Computed values

We ran DD-PBE0 on HSE06 geometries on Y on Hf's site next to interstitial H in HfO2 in Pca21 (charge +1, spin 1/2, about C1 symmetry, nucleus: Hf with 7 O at 2.03 to 2.31 Å, 4.53 Å from the atom with the most spin) (remark: the electron may be partly the host's own; the isotropic part lacks core polarization) and found that its isotropic ¹⁷⁷Hf hyperfine coupling a is 1.76 MHz and its axial ¹⁷⁷Hf hyperfine coupling b (A∥ = a + 2b) is 2.37 MHz.